{"compound": "V3NiSb5", "space_group": "C2/m", "method": "r2SCAN+rVV10", "density [g/cm³]": 7.29, "energy above competing phases [meV/atom]": 140, "cohesive energy [eV/atom]": 3.86, "states at Fermi level [per eV per atom]": 0.48}
{"compound": "Cu2SiO4", "space_group": "P4/nmm", "method": "r2SCAN+U", "density [g/cm³]": 4.41}
{"compound": "W4CrFePtCu", "space_group": "P21/m", "method": "r2SCAN", "density [g/cm³]": 15.55, "energy above competing phases [meV/atom]": 94, "cohesive energy [eV/atom]": 6.23, "states at Fermi level [per eV per atom]": 0.58}
{"compound": "Ta3Mn3C", "space_group": "P4/mmm", "method": "r2SCAN", "density [g/cm³]": 12.75, "energy above competing phases [meV/atom]": 142, "cohesive energy [eV/atom]": 6.08, "states at Fermi level [per eV per atom]": 0.50}